DFT results

According to ωB97M-V/SMD//B3LYP-D4, aqueous Al-N scission with HF as the etching species (AlF2(H2O)-NHAl(OH)2(H2O) cluster for AlN) (1 M etchant, 3 more waters treated explicitly, bond from the metal to the incoming group forms first) (remark: this method missed its lab check; includes the metal's uptake of water; the metal may hold too few waters; forms with a further bridge, which can be much lower, were left out) has an Eel(reactant complex) − Eel(separated reactants) of -97.9 kJ/mol, a ΔE‡_el (separated reactants → TS1, Al-F bond formation) of -74.9 kJ/mol, an electronic energy ΔE of the intact-bond intermediate with a new non-aqua ligand on the metal, measured from the isolated reactants of -134.3 kJ/mol, an electronic energy of the second transition state (Al–N bond breaking with hydrogen transfer) with respect to the isolated reactants of -67.7 kJ/mol and an electronic energy of the post-reactive complex measured from the reactants at infinite separation of -184.8 kJ/mol.

At the TASK on r²SCAN+rVV10 geometries level, 2H-MoSe2 (P63/mmc) with a substitutional C_Se density of 6.7×10²⁰ cm⁻³ (2.08% of the Se sublattice) (bulk layered structure, periodically repeated neutral impurities, r2SCAN+rVV10 lattice of the pure host, spin-orbit coupling not included) (remark: not checked against measurements) shows a dopant-induced energy shift of the lowest-lying state split from the valence-band edge of -0.142 eV, a spectral weight in the lowest-energy level arising from valence band edge splitting of 80 %, an Ev(doped) − Ev(undoped) for the second-lowest sublevel of the split edge of 0.696 eV and a Bloch spectral weight of the second level of the split VBM in order of increasing energy of 15 %.